First-principles data

When a neutral P vacancy (VP) (site 2 of 2) in Sc5ZrP6 (space group #12) (36-atom supercell) is calculated with LDA, the DOS within ~0.4 eV of E_F is 0.305 states/eV per atom.

When Sn substituting for In (site 1 of 2) in Au2In2BiSb (space group P-4m2) (12.5% Sn) is calculated with PBEsol, the DOS within ~0.4 eV of E_F is 0.399 states/eV per atom.